First-principles data

- Cl₆Li₂Os (R-3, No. 148): PBEsol+SOC near-Fermi-level density of states (DOS, window half-width ≈ 0.4 eV) 0.417 states/eV per atom, maximum spin magnetic moment on a single atom 1.042 μB, maximum absolute site-resolved orbital moment m_orb 0.334 μB
- As₂BiSb₃Y₆ (P-1, No. 2): DFT-LDA near-Fermi-level density of states (DOS, window half-width ≈ 0.4 eV) 0.159 states/eV per atom
- Ca5Al4 (C2/m): HISS near-Fermi-level density of states (DOS, window half-width ≈ 0.4 eV) 0.510 states/eV per atom
- Ta₃W₈Zr (P3m1, No. 156): HISS near-Fermi-level density of states (DOS, window half-width ≈ 0.4 eV) 0.415 states/eV per atom, mixing energy relative to TaW₂ and ZrW₂ in the P63/mmc structure -10.87 meV per atom
- CoNi2CuAl4 (P4mm), neutral Co-on-Ni antisite (site 1 of 2), 32-atom cell: r2SCAN meta-GGA near-Fermi-level density of states (DOS, window half-width ≈ 0.4 eV) 0.303 states/eV per atom, spin polarization near the Fermi level 7.75 %, total spin magnetic moment of the cell 3.763 μB, maximum spin magnetic moment on a single atom 1.103 μB
- BaSrPt2Pb6 (Amm2): DFT (PBEsol) near-Fermi-level density of states (DOS, window half-width ≈ 0.4 eV) 0.389 states/eV per atom
- A15 Nb3Pt (Pm-3n): vdW-DF-cx near-Fermi-level density of states (DOS, window half-width ≈ 0.4 eV) 1.119 states/eV per atom
- Au₉Mg₂Mn (P4/mmm, No. 123), neutral V_{Au} (site 1 of 4), 24-atom supercell: DFT (PBEsol) (remark: doubtful) near-Fermi-level density of states (DOS, window half-width ≈ 0.4 eV) 0.341 states/eV per atom
- Ti2MoBi (P4/mmm): DFT (PBEsol) near-Fermi-level density of states (DOS, window half-width ≈ 0.4 eV) 0.765 states/eV per atom
- CeY3Rh4P4 (C2): r2SCAN meta-GGA near-Fermi-level density of states (DOS, window half-width ≈ 0.4 eV) 0.850 states/eV per atom, mixing energy relative to YRhP and CeRhP in the I41md structure 1.016 meV per atom
- CaAg5In (I-4m2), neutral He interstitial, 28-atom cell: r2SCAN+SOC near-Fermi-level density of states (DOS, window half-width ≈ 0.4 eV) 0.346 states/eV per atom
- Ti2SnN (P63/mmc), As substituting for Sn, 1 in 8: r2SCAN meta-GGA near-Fermi-level density of states (DOS, window half-width ≈ 0.4 eV) 0.632 states/eV per atom
- Y2TiMnGa2B (Cm): HSE06 hybrid DFT near-Fermi-level density of states (DOS, window half-width ≈ 0.4 eV) 0.382 states/eV per atom, spin polarization near the Fermi level 3.23 %, maximum spin magnetic moment on a single atom 3.796 μB, mixing energy relative to Y₂Mn₂Ga₂B and Y₂Ti₂Ga₂B in the C2/m structure -277.0 meV per atom
- C₅Ta₂W₃ (Amm2, No. 38), neutral V_{C} (site 3 of 3), 30-atom supercell: r2SCAN+D3(BJ) near-Fermi-level density of states (DOS, window half-width ≈ 0.4 eV) 0.419 states/eV per atom
- Ba₃Nb₂S₇ (I4/mmm, No. 139): DFT (PBEsol) near-Fermi-level density of states (DOS, window half-width ≈ 0.4 eV) 0.261 states/eV per atom
- GeNiZr (P4/nmm, No. 129): DFT-LDA near-Fermi-level density of states (DOS, window half-width ≈ 0.4 eV) 0.616 states/eV per atom